Computed values

- Mn1 Ni6 Se8 [Fm-3m, #225]: PBE (remark: doubtful) largest atomic spin magnetic moment 2.799 μ_B
- Ga2 N1 P1 [P3m1, #156], under biaxial strain of -1% in the (0001) plane: PBEsol strain component in the direction normal to (0001) 0.463 %
- C3 Si3 Sn2 Zr2 [R3m, #160]: rev-vdW-DF2 heat of formation 0.18 eV/atom
- Co2 Ir1 Ru1 [C2/m, #12], +0.8% [010] uniaxial strain: LDA mean density of states in a window of roughly ±0.2 eV centred on E_F 1.468 states/eV per atom, average electron speed at the Fermi level 3.287 10⁵ m/s, degree of spin polarisation around E_F -7.72 %, largest atomic spin magnetic moment 1.256 μ_B
- ordered Sn₀.₁₂₅Si₀.₃₇₅Ge₀.₅ [P-43m, #215], under biaxial strain of +2% in the (001) plane: PBEsol V/N 23.4 Å³ per atom
- Al1 N3 Y2 [I4/mmm, #139]: PBE0@PBE calculated E_gap 2.25 eV
- ordered Ga₀.₅Al₀.₅N [P3m1, #156], under biaxial strain of +1.5% in the (11-20) plane: r²SCAN harmonic mean of the directional hole effective masses 0.619 m0, strain energy 6.391 meV per atom, half-trace of the in-plane stress tensor (compression negative) 6.243 GPa
- As1 Ir1 S1 [Pmn2₁, #31]: HSE06@PBE calculated E_gap 1.74 eV